Computed values

hydroxylated (101) surface of α-cristobalite SiO2, 4.9 OH nm⁻², all single silanols, reaction O-H* + Mn(iPr-amd)2 → O-Mn(iPr-amd)* + HiPr-amd (first ligand exchange; iPr-amd = N,N'-diisopropylacetamidinato), slab model with a 1.63 nm² lateral cell by rev-vdW-DF2//r2SCAN+rVV10 (remark: r2SCAN+rVV10 missed its lab check on barriers; a lower path may exist; a second program differs on some of this step's energies) => activation barrier (from the adsorbed state) 0.21 eV, transition-state energy (relative to the separated reactants) -0.87 eV, reverse barrier (from the adsorbed products) 0.56 eV, overall barrier (largest rise from any state to a later one, desorption included) 0.76 eV